## monolayer AgSbP2Se6 in the CuInP2S6 structure, without the polar distortion, at its own equilibrium lattice
r2SCAN results
remark: not checked against measurements; it has no polar well
ΔE relative to the polar state: -0.01 meV per 10-atom cell

## monolayer AgLaP2Se6 in the CuInP2S6 structure, without the polar distortion, at its own equilibrium lattice
LDA results
remark: not checked against measurements
ΔE relative to the polar state: 253.65 meV per 10-atom cell